Sc7InN8 (space group P2/m), -3.6% uniaxial strain along [001] by PBE -> longest N–neighbour distance in the first coordination sphere 2.357 angstrom, mean ε_trans 0.750 %
MgGa₂GeN₄ (space group Pmm2, No. 25), under biaxial strain of +2% in the (001) plane by PBEsol -> longest N–neighbour distance in the first coordination sphere 2.112 angstrom, ε_⊥ (normal to the (001) plane) -2.417 %
Al₂InN₃ (space group Cmc2₁, No. 36), under biaxial strain of +3% in the (001) plane by PBE -> longest N–neighbour distance in the first coordination sphere 1.951 angstrom, ε_⊥ (normal to the (001) plane) -1.860 %
Ti₂Mo₂CN (space group Imm2, No. 44) by PBEsol -> longest N–neighbour distance in the first coordination sphere 2.102 angstrom
ordered Ga₀.₈₇₅Al₀.₁₂₅N (space group Cm, No. 8), ε_[010] = -1.5%, uniaxial by PBE -> longest N–neighbour distance in the first coordination sphere 1.979 angstrom, mean ε_trans 0.345 %
Hf₄ZrC₂N₃ (space group Imm2, No. 44), under biaxial strain of +1.5% in the (001) plane by PBE -> longest N–neighbour distance in the first coordination sphere 2.339 angstrom, ε_⊥ (normal to the (001) plane) -0.800 %
In₆AlBN₂P₆ (space group Imm2, No. 44) by PBE -> longest N–neighbour distance in the first coordination sphere 2.257 angstrom
Ga₂B₃N₃P₂ (space group Cm, No. 8), 15 GPa by PBE -> longest N–neighbour distance in the first coordination sphere 1.778 angstrom, volume strain ε_V -7.111 %
Hf3ZrN4 (space group Cmmm) by PBEsol -> longest N–neighbour distance in the first coordination sphere 2.284 angstrom
Mg₂SnGeN₄ (space group Pc, No. 7), under biaxial strain of +1% in the (001) plane by PBEsol -> longest N–neighbour distance in the first coordination sphere 2.122 angstrom, ε_⊥ (normal to the (001) plane) -0.807 %
Y₂ScInN₄ (space group C2/m, No. 12), under biaxial strain of +1% in the (100) plane by PBE -> longest N–neighbour distance in the first coordination sphere 2.453 angstrom, ε_⊥ (normal to the (100) plane) -0.505 %
In₂Ga₂N₃As (space group Pm, No. 6), ε_[100] = -0.75%, uniaxial by PBE -> longest N–neighbour distance in the first coordination sphere 2.259 angstrom